{"compound": "Pca2_1 ZrO2 (001) slab in vacuum (7 cation layers)", "system": "bulk P ∥ c, clean slab, +/− faces set by P as cut", "method": "LDA on r2SCAN+rVV10 geometries", "remark": "not checked against measurements; the film left that phase as it relaxed, and what it became depends on the search", "vacuum-level shift on going from the negatively to the positively polarised face [eV]": 0.02}